ωB97X-D3(BJ) gives the vapor-phase ligand redistribution YCl₃ + Al(N(CH₃)₂)3 → Y(N(CH₃)₂)Cl₂ + Al(N(CH₃)₂)2Cl a Y-N distance (new bond in the first product) of 2.09 Å, a Y-N Mayer bond order (new bond in the first product) of 1.00, a Hirshfeld charge on the Y in the first product of 0.85 e, a Al-Cl distance (new bond in the second product) of 2.10 Å, a Al-Cl Mayer bond order (new bond in the second product) of 1.13 and a Hirshfeld charge on the Al in the second product of 0.57 e.
r2SCAN meta-GGA predicts that As_In at the P core of the 90° Shockley partial dislocation in InP (indium(III) phosphide) (space group F-43m, #216) (Burgers vector 1/6⟨112⟩, line along ⟨110⟩, glide plane (111), core structure: glide set, with the double-period reconstruction, one defect per 16.7 Å of line) has a distance from As to its nearest atom (in the bulk, charge +1) of 2.47 Å, a Löwdin charge of As (in the bulk, charge +1) of 0.35 e and a Hirshfeld moment of As (in the bulk, charge +1) of 0.09 μB.
r2SCAN on HSE06 geometries gives a Ru dopant on a Ga site in wurtzite gallium(III) nitride (space group P6₃mc, #186) (charge +2, spin 1/2, about Cs symmetry, nucleus: Ga with 4 N at 1.92 to 2.05 Å, 3.24 Å from the atom with the most spin, mean of 2 alike) (remark: the isotropic part lacks core polarization; in a test radical the isotropic part was over 25% off the all-electron value) an isotropic ⁶⁹Ga hyperfine coupling a of 38.9 MHz and an axial ⁶⁹Ga hyperfine coupling b (A∥ = a + 2b) of 7.26 MHz.
HSE06 on r2SCAN geometries gives an O atom (bonded to 1 Ga and 3 Zn at 1.90 to 2.12 Å) in a-Ga-Zn-O (cation ratio Ga:Zn = 1:5) (sample 5, generated by quenching, no defect introduced) (remark: such values missed their lab check; a learned potential made the glass) a quadrupole coupling C_Q of ¹⁷O of 3.52 MHz.
RPBE on rescaled r2SCAN geometries gives one Ar atom captured by the Si monovacancy in Mo₃Si (trimolybdenum silicide) (space group Pm-3n, #223) (Ar coordinated by 12 Mo, vacancy formation energy included, Ar referenced to Ar gas and removed Si to elemental Si) (remark: not checked against measurements) a solution energy (without zero-point energy) of 10.69 eV and a solution energy (with zero-point energy from r2SCAN) of 10.71 eV.
optB88-vdW//rev-vdW-DF2 predicts that Ru(cyclo[CH₂CHCHCHCHCH])/RuAl(110) (mixed Al/Ru termination) (remark: the same calculation in rev-vdW-DF2 missed its lab check; an adsorbate's ring lies on the surface, and has nearly left its metal) has a formation energy (against Ru(s), CH4(g) and H2(g)) of 5.80 eV.
rev-vdW-DF2 predicts that bulk solid Ni(C₇H₁₈P₂)₂ (C₇H₁₈P₂ structure in SMILES: CP(C)CCCP(C)C) (molecular crystal, SG C2/c, 2 f.u./primitive cell) (remark: this method missed its lab check on differences between like compounds; this functional's sublimation energies depend on the pseudopotentials) has a static sublimation energy (no vibrations) of 117.8 kJ/mol, a sublimation enthalpy at 298 K (estimated as the static energy minus 2RT) of 112.8 kJ/mol, an energy to separate the crystal into unrelaxed molecules of 124.6 kJ/mol and an energy change of a free molecule on relaxing from its shape in the crystal of -6.8 kJ/mol.
r2SCAN+rVV10//rev-vdW-DF2 gives the reaction CHCCHC* → CCHC* + CH* on Ir(111) precovered with 5.8 O per nm² (1.03 nm² cell) (remark: the same calculation in rev-vdW-DF2 missed its lab check on clean surfaces' barriers; the barrier may be too high, as the path starts above the reactants' lowest state; the layer rearranges into a higher form than its reference, and a lower one may exist; the clean surface's value is doubtful) an energy of the transition state less that on the clean surface, both relative to the gas of 1.39 eV.
LAK on r2SCAN geometries gives an In atom (bonded to 5 O; 3.48 Å from the defect) at an O vacancy (charge +2; the missing O was bonded to 2 In and 1 Ga; nearest metals Ga at 2.2 Å, In at 2.3 Å, In at 2.4 Å, Zn at 3.0 Å and In at 3.0 Å) in a-InGaZnO (In:Ga:Zn = 4:1:1) (remark: such values missed their lab check, which had only other elements; a learned potential made the glass; includes a lasting rearrangement of the glass; the sign means little, as η is near 1) a quadrupole coupling C_Q of ¹¹⁵In of -150 MHz.
r2SCAN+rVV10 predicts that a wurtzite-structured AlN(0001) thin film with ruthenium (0001) top and bottom electrodes shorted together (8 cation planes thick, hcp Ru strained to fit the film, abrupt single-domain model, with 1/3 N removed for each outermost cation at its top interface, polarized away from the top interface) (remark: not checked against measurements) has an out-of-plane zero-field polarization of the structure in the film's middle (counted from the layered hexagonal structure) of 137.3 μC/cm², an electric displacement field in the film's middle of 139.1 μC/cm², an out-of-plane strain in the film's middle (relative to the bulk at the same in-plane lattice) of 0.2 % and a mean out-of-plane polar cation-anion offset in the bulk of 0.59 Å.
HSE06 hybrid DFT predicts that F in an interstitial position in BiSbTe₃ (space group P2/m, #10) (alloy with an ordered atomic arrangement) has a distance from the F atom to its nearest neighbour, Sb (charge +1) of 2.09 Å and a distance from the F atom to its nearest neighbour, Bi (charge -1) of 2.47 Å.
HISS + transition-state theory with a kT/h prefactor gives a threefold-coordinated Si with two C and one O neighbours near the SiO₂/3C-SiC(001) interface (0.8 Å into the 3C-SiC from interface 1, total charge 0, reaction: Si• + H2O → Si-OH + H) (remark: one path at one site in one model; the bonds that change differ from those named; a higher saddle may be missing; the products have a lower arrangement; not checked against measurements) a log10 of the zero-point-corrected reverse rate per second (at 125 °C) of 1.2 and a log10 of the zero-point-corrected reverse rate per second (at 400 °C) of 6.2.
r2SCAN molecular dynamics predicts that one impact of a neutral 50 eV Ar atom on aminated monoclinic HfO2(001), with 3.8 bridging NH2 and 3.8 bridging OH per nm², after adding 3.8 HF per nm² (normal impact, in-plane distance from the aim point 0.12 Å for F (height 0.3 Å) and 1.94 Å for Hf (depth 0.8 Å), sample at 0 K, depths referenced to the topmost host atom, negative outward) (remark: one trajectory, not a mean) has a depth of the projectile (at 30 fs) of -0.59 Å, a depth of the projectile (at 61.1 fs) of -0.16 Å, a depth of the projectile (at 97.1 fs) of -1.43 Å, a depth of the projectile (at 110.6 fs) of -2.04 Å, a depth of the projectile (at 124.1 fs) of -2.66 Å and a depth of the projectile (at 151.1 fs) of -3.89 Å.
DD-r2SCAN predicts that Mg on C's site next to a vacancy of C in C (space group Fd-3m) (in its lowest form at each charge) (remark: the spin is unsure) has a relaxation volume (charge -1, Fermi level at the valence band top) of 6.2 Å³, a relaxation volume (charge -1, Fermi level at the conduction band bottom) of 5.3 Å³, a slope of the formation energy with tensile biaxial strain in the (001) plane (charge -1, Fermi level at the valence band top, minimum over orientations) of -404 meV/%, a slope of the formation energy with tensile biaxial strain in the (001) plane (charge -1, Fermi level at the valence band top, maximum over orientations) of -281 meV/%, a slope of the formation energy with tensile strain under uniaxial stress along [110] (charge -1, Fermi level at the valence band top, minimum over orientations) of -290 meV/% and a slope of the formation energy with tensile strain under uniaxial stress along [110] (charge -1, Fermi level at the valence band top, maximum over orientations) of -97 meV/%.
ωB97X-D3(BJ) gives the reactant complex of the gas-phase ligand exchange Ta(CH3)3Cl2 + SiH3N(CH3)2 → Ta(N(CH3)2)(CH3)2Cl2 + SiH3CH3 (singlet) a Si-C distance (bond that the reaction forms) of 3.67 Å and a Si-C Mayer bond order (bond that the reaction forms) of 0.00.
HSE06 hybrid DFT predicts that a Si–Si defect pair (Si_Al–Si_Al) in α-aluminum oxide (space group R-3c, #167) (charge +1, spin 1/2, about C1 symmetry, nucleus: O with 1 Si at 1.70 Å and 2 Al at 1.85 to 1.96 Å, 2.45 Å from the atom with the most spin) (remark: this charge is never the stable one) has an isotropic ¹⁷O hyperfine coupling a of -112 MHz, an axial ¹⁷O hyperfine coupling b (A∥ = a + 2b) of -9.92 MHz, a net spin on the atom (in its Voronoi cell) of 0.085 electrons, a net s spin on the atom (in its PAW sphere) of 0.012 electrons and a net p spin on the atom (in its PAW sphere) of 0.044 electrons.
rev-vdW-DF2//r2SCAN+rVV10 predicts that the etch reaction MgF2(s) + C2H6(g) → MgF(C2H5)(g) + HF(g) of bulk MgF2 (space group P42/mnm) (remark: only r2SCAN+rVV10 has a lab check's verdict) has an overall reaction energy per atom removed of 5.92 eV.
ωB97M-V/C-PCM//B3LYP-D4 predicts that H₃PO₄-assisted hydrolysis of the Si–O bond in the SiO₂ cluster model SiF₃-OSi(OH)F₂ in aqueous solution (with 3 extra explicit water molecules and 1 M etchant, via an associative route) (remark: this method missed its lab check; the change with temperature is unreliable; a lower path may exist) has a log10 of the Eyring rate per bond in s⁻¹ (80 °C, 1 mol/L of etchant) of 4.7 and a log10 of the Eyring rate per bond in s⁻¹ (160 °C, 1 mol/L of etchant) of 4.2.
TASK on r2SCAN geometries predicts that ZnTe (F-43m) with Al on 1.56% of the Zn sites (2.8×10²⁰ cm⁻³) (periodic array of neutral dopants, at the undoped r2SCAN+rVV10 lattice, no spin-orbit coupling) (remark: the same calculation in HSE06 missed its lab check) has a calculated change in the band gap (undoped host with as many electrons in jellium) of -0.006 eV.
rev-vdW-DF2//r2SCAN+rVV10 predicts that CF₂ adsorbate on Ge(110) with a complete Ge–H termination layer (associative (non-dissociative) adsorption at 0.74 nm⁻²) (remark: not checked against measurements; at best metastable, as a reacted form is lower in r2SCAN+rVV10) has an adsorption energy (negative if bound) of -0.39 eV.
RPBE//r2SCAN+rVV10 gives the reaction NH3(g) + C2H5* → NH2* + C2H6(g) (exchange with a surface group; the molecule's H atom bonds to the surface group's C atom, and the rest of the molecule stays on the surface) at a surface In atom on H/InN(0001), with the reaction site excluded from the H coverage (3/4 ML H, with an H-terminated In neighbour, 1.30 nm² supercell) (remark: not checked against measurements; includes a rearrangement after desorption) a desorption energy of the gaseous product of -0.62 eV.
ωB97X-D3(BJ) predicts that the homogeneous gas-phase protolytic reaction between RhF₆ and CH₃OH producing Rh(CH₃O)F₅ and HF (remark: spin-contaminated; a ground state's spin is unsure) has a reaction entropy at 298 K and 1 bar of 6.0 J/(mol K) and a zero-point contribution to the reaction enthalpy of -13.7 kJ/mol.
HSE06 hybrid DFT gives interstitial N in MgZnO2 (space group Pmc21) (an ordered alloy, with the pure elements as reservoirs) (remark: a lower state may be missing; not checked against measurements) a formation energy with Fermi level in mid gap of 3.96 eV, a most stable charge with Fermi level in mid gap of 1 e, a formation energy with Fermi level at valence band top (charge +3) of 0.48 eV, a formation energy with Fermi level at valence band top (charge +1) of 2.03 eV, a formation energy with Fermi level at valence band top (charge 0) of 4.42 eV and a formation energy with Fermi level at valence band top (charge -1) of 8.01 eV.
r2SCAN meta-GGA gives an O atom (bonded to 2 In and 2 Zn; 3.07 Å from the defect) at an O vacancy with one H 3.7 Å away (charge +1; as H on metal; the missing O was bonded to 3 In and 1 Zn; the metals nearest to the vacant site are Zn at 1.6 Å, In at 2.1 Å, In at 2.6 Å, Zn at 3.0 Å and In at 3.0 Å) in a-InGaZnO (In:Ga:Zn = 5:1:3) (remark: not checked against measurements; a learned potential made the glass; without the cell's charged background, about 0.2 eV higher per unit of positive charge; with the core hole its sign may differ) an initial-state O 1s binding-energy shift (relative to its element's mean in the defect-free film) of -0.30 eV and an initial-state O 1s binding-energy shift (relative to the same atom without the defect) of -0.28 eV.
ωB97M-V/SMD//B3LYP-D4 gives the wet-etch step in which liquid water breaks the Si-H bond of the silicon model cluster Si(SiH₃)₃-H (no explicit water beyond the model, etchant concentration 1 mol·L⁻¹, direct mechanism, no adduct formed) (remark: this method missed its lab check) an electronic energy of the reactant complex relative to the separated reactants of -9.4 kJ/mol, an electronic energy of the transition state relative to the separated reactants (Si-O forms, Si-H breaks and H transfer) of 170.4 kJ/mol and an electronic energy of the product complex relative to the separated reactants of -28.0 kJ/mol.
transition-state theory with Eckart tunneling on PBE0-D3(BJ)//ωB97X-D3(BJ) gives the gas-phase ligand exchange WO2Cl2 + AlH(CH3)2 → WH(O)2Cl + Al(CH3)2Cl (remark: not checked against measurements; in ωB97M-V at 300 °C it's limited by collisions, so only an upper bound; overstated, as the saddle lies below the reactants) a log10 of the rate constant in cm³ molecule⁻¹ s⁻¹ (100 °C, high-pressure limit) of -9.5, a log10 of the rate constant in cm³ molecule⁻¹ s⁻¹ (200 °C, high-pressure limit) of -9.4, a log10 of the rate constant in cm³ molecule⁻¹ s⁻¹ (300 °C, high-pressure limit) of -9.5 and a log10 of the rate constant in cm³ molecule⁻¹ s⁻¹ (400 °C, high-pressure limit) of -9.7.
DD-r2SCAN predicts that a B–Mn defect pair (B_Si–Mnᵢ) in diamond cubic silicon (μ_tot(q = +1) = 5 μB, μ_tot(q = 0) = 4 μB) (remark: such values missed their lab check) has an emission width at 0 K (electron capture at charge +1) of 0.09 eV and an emission width at 0 K (hole capture at charge 0) of 0.11 eV.
r2SCAN meta-GGA gives an O atom (bonded to 3 In; 3.01 Å from the defect) at interstitial H (charge +1; as a hydroxyl; nearest metals In at 2.6 Å, In at 2.8 Å, In at 2.9 Å, In at 2.9 Å and In at 3.1 Å) in a-In-Zn-O (cation ratio In:Zn = 5:1) (remark: not checked against measurements; a learned potential made the glass; without the cell's charged background, about 0.2 eV higher per unit of positive charge; with the core hole its sign may differ) an initial-state O 1s binding-energy shift (relative to its element's mean in the defect-free film) of -0.11 eV and an initial-state O 1s binding-energy shift (relative to the same atom without the defect) of 0.07 eV.
rev-vdW-DF2 predicts that N in-diffusion at Ru(10-15) (stepped surface) (N_ads → N_sub for the weakest-bound of 10 adatoms per cell (9.9 atoms nm⁻²), minimum-energy sites, subsurface site taken within the first 2.15 Å, coadsorbates staying on the surface) (remark: not checked against measurements; metastable, as a structure with two adatoms bonded lies lower; the saddle leads to a state with another adatom moved) has an overall barrier (without zero-point energy) of 1.57 eV.
HISS gives a Si–H defect pair (Si_N–Hᵢ) in β-silicon nitride (N site with 3 Si ligands, mean bond length 1.74 Å, net spin moment 0 μB when the charge is +2 and 1 μB when it is +1, metastable geometry at charge +2) (remark: one charge is never the lowest (negative U); the pair isn't bound at some charges; such values missed their lab check) a relaxation energy (charge +2, from the geometry of charge +1) of 1.56 eV, a Huang Rhys factor (charge +2, from the geometry of charge +1) of 32, an effective phonon energy (charge +2, along the +2/+1 configuration coordinate) of 44 meV, a relaxation energy (charge +1, from the geometry of charge +2) of 1.87 eV, a Huang Rhys factor (charge +1, from the geometry of charge +2) of 43 and an effective phonon energy (charge +1, along the +2/+1 configuration coordinate) of 41 meV.
DD-r2SCAN gives C on O's site next to a vacancy of O in α-quartz SiO2 (space group P3221) (net spin 1 μB at charge -1 and 0 μB at charge -2) (remark: such values missed their lab check) a vertical emission energy if radiative (electron capture at charge -1) of 0.76 eV, a vertical photoionization energy (electron release from charge -2) of 3.96 eV, a vertical emission energy if radiative (hole capture at charge -2) of 6.62 eV and a vertical photoionization energy (hole release from charge -1) of 9.82 eV.
HSE06 + one-dimensional multiphonon theory predicts that a Ta dopant on a Hf site in HfZrO₄ (HZO) (space group Pc, #7) (μ_tot(q = -1) = 2 μB, μ_tot(q = -2) = 1 μB) (remark: one charge is never the lowest (negative U); from an extrapolated curve; such values missed their lab check badly, and real capture can be far faster) has a direct multiphonon capture cross-section at 300 K (electron capture at charge -1) of 1.2e-22 cm², a direct multiphonon capture cross-section at 450 K (electron capture at charge -1) of 3.1e-20 cm², a direct multiphonon capture coefficient at 300 K (electron capture at charge -1) of 1e-15 cm³/s and an activation energy of the capture cross-section near 300 K (electron capture at charge -1) of 0.42 eV.